a free-standing (101) film of 5 cation layers cut from tetragonal (P42/nmc) Hf0.5Zr0.5O2, indexed on a 3.6 × 3.6 × 5.2 Å cell, Hf and Zr in alternate planes, with 2 × (O replaced by 2 F) on each face per 45 Å² cell | r²SCAN+rVV10 (remark: not checked against measurements) | surface stress along the 7.16 Å cell edge (tensile positive) 1.54 N/m | surface stress f⊥ (perpendicular to the 7.16 Å cell edge, positive for tension) 3.42 N/m | magnitude of the surface shear stress along the 7.16 Å cell edge 0.01 N/m
silicon-terminated MnP-type IrSi(001) with an atomically flat, uncontaminated surface, cut with its top layer 0.79 Å above the next (Si) layer, primitive surface cell | DFT (r2SCAN) | first interlayer spacing relaxation (negative if contracted) -5.5 %
AlCl3F(ads) → AlCl3(ads) + F(ads) on RhAl(110) with mixed Al/Rh termination | optB88-vdW//rev-vdW-DF2 (remark: this method puts whole depositions too far uphill) | reaction energy with each species adsorbed separately 0.51 eV
beta-Ga2O3 (C2/m), interstitial H, in the lowest form on its migration path | DFT (PBEsol) (remark: not checked against measurements) | defect relaxation volume in charge state +1 at EF = E_VBM 2.6 Å^3 | ΔV_rel (q = +1, EF = EC) 9.9 Å^3
reaction Al(N(CH3)2)(CH3)* → Al(N(CH3)2)* + CH3* on Mo(110) | r²SCAN+rVV10//rev-vdW-DF2 (remark: the same calculation in rev-vdW-DF2 missed its lab check) | Ea from the adsorbed reactant 0.55 eV
thermal ALD of Ru on Ru(0001) using Ru(TMM)(p-cymene) followed by O3, doses: 10 Pa for 2 s then 100 Pa for 10 s, with 5 s purges, cymene: p-cymene, tmm: trimethylenemethane | a mean-field microkinetic model on rev-vdW-DF2 (worse than guessing on published processes) (remark: this model missed its lab check; the model has no sink for the precursor's carbon, so any that stays limits growth; rests on which adsorbates are assumed to crowd each other; the precursor may go on decomposing, so the real window may end far lower; the film may be impure) | lower bound of the atomic layer deposition temperature window, scanned over 50–400 °C 300 °C
gaseous GaH2Br, name: bromodihydridogallium | ωB97X-D3(BJ) | zero-point vibrational energy (ZPVE) 0.389 eV
substitutional Al (Si site) at the (110) twin boundary of NiSi in the MnP structure, 1.47 solute atoms per nm² | DFT (PBEsol) (remark: not checked against measurements) | most-stable-site segregation energy, bulk NiSi same-site reference, negative when bound -0.29 eV
the aqueous cleavage of the Si-Si bond of SiF2-Si on an edge of a ten-atom cage cut from silicon and capped with H, as on a (100) face (a cluster model of silicon) by water, 3 further explicit waters, in pure water, associative path | r²SCAN-D4/SMD//B3LYP-D4 (remark: this method missed its lab check; the change with temperature is unreliable) | log10 of the Eyring rate constant per bond (s⁻¹) in pure water at 80 °C 3.6 | log10 of the Eyring rate constant per bond (s⁻¹) in pure water at 160 °C 3.8
MgO (Fm-3m), Zr on Mg's site, charge +2 | DFT (PBEsol) | Zr–O distance to the 6 nearest O neighbors 2.09 Å | stretching force constant between zirconium and each of its 6 nearest oxygen atoms 6.6 eV/Å²
β-Si3N4(0001) with 6.0 NH2 and 6.0 NH per nm², Si atom (in Cl5Si2; bonded to 3 Cl and Si) of the adsorbed product of the step N-H* + Si2Cl6 → N-Si(SiCl3)Cl2* + HCl (SiCl3 = trichlorosilyl), coverage 0.67 per nm² | r²SCAN ΔSCF on r²SCAN+rVV10 geometries (remark: its lab check passed, but had no case like this; the product may have lower forms) | Si 2p3/2 BE (vs. E_vac of the adsorbate-free surface, one-point calibration to experiment) 107.42 eV | Si 2p3/2 chemical shift referenced to the substrate's own Si 2p3/2 line 2.75 eV | initial-state term of ΔEB(Si 2p3/2) relative to the substrate line 2.66 eV | final-state relaxation term in BE(Si 2p3/2) − BE(substrate Si 2p3/2) 0.09 eV
hydrogenated amorphous silicon nitride (SiN:H) with 20% H (modelled as Si44N62H26), reaction Si-H + H2 → Si-H + H2 of one molecule with one Si-H bond, at one 1.45 Å bond picked as typical, with the attacked Si bonded to 1 H and 3 N, and the leaving H to 1 Si | rev-vdW-DF2 on r²SCAN+rVV10 geometries (remark: the same calculation in r2SCAN+rVV10 missed its lab check on reaction energies; the glass is a bond-switching model; an exchange, so it measures only a rearrangement of the glass) | reaction energy E_rxn (w.r.t. the isolated molecule and bare glass, by-product outgassed, negative if downhill) 0.00 eV
oxygen vacancy (V_O) close to the interface between amorphous Y2O3 and amorphous SiO2, 0.7 Å into the amorphous Y2O3 from interface 1, total charge +1, reaction: H in the O vacancy → the vacancy + H on a nearby anion | hybrid DFT (HSE06) (remark: one path at one site in one model; the products have a lower arrangement; not checked against measurements) | backward barrier 0.80 eV | ΔE_rxn 1.93 eV
elementary step TiI4* + AlH2* → AlH2I* + TiI3* on the Al-terminated (110) surface of γ-TiAl | r²SCAN+rVV10//rev-vdW-DF2 (remark: this method puts whole depositions too far uphill; the energy of spin polarization is rev-vdW-DF2's; an adsorbed state has a lower form, perhaps behind a barrier; a bond is so stretched that an adsorbate may be little more than its pieces; the slab's lower magnetic state isn't used) | reaction energy with each species adsorbed separately -2.02 eV
protonolysis reaction Ni(CH2CHCH2)2(g) + HCl(g) → Ni(CH2CHCH2)Cl(g) + CH3CHCH2(g) | transition-state theory with Eckart tunneling on PW6B95-D3(BJ)//ωB97X-D3(BJ) (remark: the same calculation in ωB97M-V missed its lab check on rates) | log10 rate constant (cm3 molecule-1 s-1, 100 °C, high-P limit) -18.5 | log10 rate constant (cm3 molecule-1 s-1, 200 °C, high-P limit) -17.3 | log10 rate constant (cm3 molecule-1 s-1, 300 °C, high-P limit) -16.5 | log10 rate constant (cm3 molecule-1 s-1, 400 °C, high-P limit) -15.9
α-Al2O3 (R-3c), interstitial H, net spin 1 μB at charge 0 and 0 μB at charge -1 | DFT (r2SCAN) (remark: one charge is never the lowest (negative U)) | mass-weighted lattice relaxation ΔQ between the 0 and -1 charge states 2.52 amu^½ Å | largest atomic displacement between the 0 and -1 charge states 0.28 Å
Ir(111)-(2×2) with 0.25 ML of O in fcc sites, I atom (bonded to H, and to Ir of the surface; donating an H bond to O) of intact adsorbed HI, coverage 0.98 per nm² | r²SCAN+rVV10 (remark: at best metastable, as a reacted form is lower) | bond distance R(I–H) 1.64 Å | d(I–Ir_surf) 2.68 Å | H···A contact length of the donated hydrogen bond (A = O) 2.25 Å | vertical distance above the highest heavy atom of the adsorbate-free surface 1.5 Å
water-induced phosphorus–oxygen bond rupture in a cluster model of P2O5–SiO2 glass, PO(OH)2-OPO(OH)2, in aqueous media, 3 further explicit waters, in pure water, direct path with no adduct | ωB97M-V/SMD//B3LYP-D4 (remark: this method missed its lab check; the change with temperature is unreliable) | Δ‡G at 80 °C (greatest increase from the reactants or any preceding local minimum) 103.9 kJ mol⁻¹ | log10 of the Eyring rate constant per bond (s⁻¹) in pure water at 80 °C -2.5 | Δ‡G at 160 °C (greatest increase from the reactants or any preceding local minimum) 104.7 kJ mol⁻¹ | log10 of the Eyring rate constant per bond (s⁻¹) in pure water at 160 °C 0.3
gaseous MoCl2(NMe2)⁺, triplet, cation of: dichloro(dimethylamido)molybdenum | ωB97X-D3(BJ) | stockholder (Hirshfeld) charge on Mo 0.79 e | Hirshfeld net atomic charge on each chlorine -0.06 e | Hirshfeld (stockholder) charge on the dimethylamido moiety 0.33 e | Mo Hirshfeld spin population 1.91 | Hirshfeld Nα − Nβ for each Cl atom 0.10 | spin population (Hirshfeld) on N(CH3)2 -0.12
hexagonal Zr (P63/mmc), H_i, most stable site with zero-point energy, H next to 6 Zr, H taken from H2 gas | DFT (r2SCAN) | dissolution energy including zero-point vibrational energy -0.47 eV
4H hexagonal SrTiO3, stress-free | DFT (PBEsol) (remark: not checked against measurements; the 4H hexagonal cell's phonons weren't tested) | energy relative to perovskite 413.5 meV per formula unit
Ba-doped polar orthorhombic ZrO2 (Pca2₁) with Ba on 3.12% of cation sites and charge-compensating vacancies on 1.56% of O sites, (111) film at -1% biaxial strain, one quasi-random Zr31BaO63 cell | r²SCAN+rVV10 (remark: not checked against measurements) | orientationally averaged static dielectric constant, clamped cell 24.6 | film k value (static, out-of-plane, fixed strain) 25.4 | direction-averaged optical permittivity 5.04 | static relative permittivity εr along the long axis a at constant strain 21.3 | low-frequency dielectric constant along [010], clamped cell 25.2 | εcc(0) at fixed strain, c being the polar axis 27.2
bare Al(111), surface Al atom (bonded to 9 Al, and to Hf of the adsorbate; level with the adsorbate-free surface's top heavy atom; one of 3 alike) beside the adsorbed product of the step HfCl4 → HfCl3* + Cl*, coverage 0.91 per nm² | r²SCAN+rVV10 (remark: the product may have lower forms) | Al-Al bond length (min) 2.79 Å | maximum Al–Al bond length 2.85 Å | substrate–adsorbate bond distance d(Al–Hf) 3.02 Å
rutile TiO2 with 1 Zn for Ti and 1 O vacancy in 12 formula units, lowest arrangement found, stress-free, space group Pm, the ideal rutile cell's axes a ≤ b, single domain at 0 K and fixed strain | DFT (PBEsol) (remark: the same calculation in r2SCAN+rVV10 missed its lab check; the cell is polar, so this may be a frozen ferroelectric's response; undoped rutile TiO2 comes out much too soft) | dielectric constant along c between fields of ±1 MV/cm 258 | P(1 MV/cm) − P(0) along c in the stiffer sense 15.88 μC cm⁻² | U_stored (1 MV/cm, E ∥ c, stiffer polarity) 5.86 J/cm³ | ΔPc at 1 MV/cm (E ∥ c, softer sense) 29.70 μC cm⁻² | stored energy density W at E = 1 MV/cm (E ∥ c, softer sense) 10.91 J/cm³
H2NCH2CH2NH2 → NH2CH2CH2 + NH2 (gas phase), parent molecule: ethylenediamine | ωB97M-V//ωB97X-D3(BJ) (remark: not checked against measurements) | bond dissociation energy D_0 3.67 eV
hydrolytic splitting of the Ge–Ge bond of the Ge model cluster Ge(GeH3)(OH)2-GeH3 in water with the help of HF, 3 further explicit waters, etchant at 1 mol/L, direct path with no adduct | ωB97M-V/SMD//B3LYP-D4 (remark: this method missed its lab check) | free energy of the pre-reaction complex with respect to the isolated reactants at 25 °C 17.1 kJ mol⁻¹ | Gibbs energy of the first transition state relative to the separated reactants (Ge-O forms, Ge-Ge breaks and 3 H transfers, 25 °C) 144.6 kJ/mol | Gibbs energy with respect to the infinitely separated reactants of the intermediate with the bond cleaved and a new group attached to the centre at 25 °C 140.7 kJ mol⁻¹ | ΔG(separated reactants → TS2) at 25 °C with 2 H transfers in TS2 147.5 kJ mol⁻¹ | Gibbs free energy change from the separated reactants to the product complex at 25 °C 9.9 kJ mol⁻¹
an isolated pair of neutral Co and Tc atoms, lowest electronic state found, relative to the separate atoms | scalar-relativistic r²SCAN (remark: not checked against measurements; r2SCAN's free Co atom has a configuration that isn't the lowest in CCSD(T); r2SCAN's free Tc atom has a configuration that isn't the lowest in CCSD(T)) | energy relative to the separated atoms at R = 0.9 Å 173.0 eV | energy relative to the separated atoms at R = 1 Å 102.2 eV | energy relative to the separated atoms at R = 1.1 Å 60.01 eV | energy relative to the separated atoms at R = 1.2 Å 34.56 eV | energy relative to the separated atoms at R = 1.3 Å 19.26 eV | energy relative to the separated atoms at R = 1.4 Å 10.36 eV
GaCl3 adsorbed on TiN(111), with a full layer of NH in the places of the next N, coverage 1.08 per nm², intact | r²SCAN+rVV10 (remark: not checked against measurements; an idealized termination; counts from the monomer, though the vapour can be largely dimers) | adsorbate binding energy Eb (more negative = stronger binding) -1.80 eV
reaction Al(CH3)2* + NiCl2* → Al(CH3)2Cl* + NiCl* on the Al/Ni-terminated NiAl(110) surface | r²SCAN+rVV10//rev-vdW-DF2 (remark: the same calculation in rev-vdW-DF2 missed its lab check; the saddle is only one stage's, and another may be higher; DFT didn't follow the whole path) | ΔE‡ from the separately adsorbed reactants 0.34 eV
interstitial H in amorphous In-Ga-Zn oxide (In:Ga:Zn = 3:2:1), charge -1, as a hydroxyl whose O is bonded to Ga at 1.96 Å, Zn at 2.07 Å, Ga at 2.09 Å, with the next O 2.06 Å from H | DFT (r2SCAN) (remark: a learned potential made the glass; this method's wavenumbers just missed their lab check) | ν_O-H (harmonic) 3493 1/cm | length of the O–H bond 0.980 Å | Bader charge on H 0.62 e
HfO2/SiO2 on Si(110), Si dangling bond (backed by three Si, a centre of the Pb family) near the interface, 0.9 Å into the Si from interface 4, the lower (110) face of Si against SiO2 | hybrid DFT (HSE06) (remark: one site in one model; this method failed its lab check) | Et − Ev (+1/0), Si 0.19 eV | Ec − E(+1/0), Si 0.94 eV | trap energy ET − EV for the +1/0 transition, with respect to the a-HfO2 valence band 2.77 eV | EC − Et (+1/0, a-HfO2) 2.78 eV | trap energy ET − EV for the +1/0 transition, with respect to the a-SiO2 valence band 3.78 eV | EC − Et (+1/0, a-SiO2) 3.69 eV
cubic Au (Fm-3m), Ta substituting for Au at an intrinsic stacking fault (ISF) on (111) | DFT (r2SCAN) (remark: this method missed its lab check) | Δγ per 1% of sites (dilute random solution estimate) 5.4 mJ/m²